Within DFT-LDA, cubic Na2LiMoF6 in Fm-3m is found to have a formation energy from the elements of -2.68 eV per atom.

cubic Cs2KLaI6 in Fm-3m was studied in SG4, where its formation energy from the elements equals -1.59 eV per atom.

Ti3PtZn2 in P4mm was studied in PET-OMat-S (machine-learned potential), where its formation energy from the elements equals -0.41 eV per atom.

monoclinic Pt2P3N in P21 was studied in GGA-PBEsol, where its formation energy from the elements equals -0.45 eV per atom.